First-principles data

According to DFT-r2SCAN, an As vacancy near the Al2O3/In0.5Ga0.5As(001) interface with As termination (1.1 Å into the In0.5Ga0.5As from interface 1, the upper As-terminated (001) face of In0.5Ga0.5As against Al2O3, at a site bonded to 1 Al + 1 Ga + 1 In) (remark: one site in one model; one charge is only metastable; not converged with the cell's size; a charge may be bound only by the small cell; the same calculation in HSE06 missed its lab check) has a trap energy ET − EV for the +1/0 transition, with respect to the In0.5Ga0.5As valence band of 0.66 eV.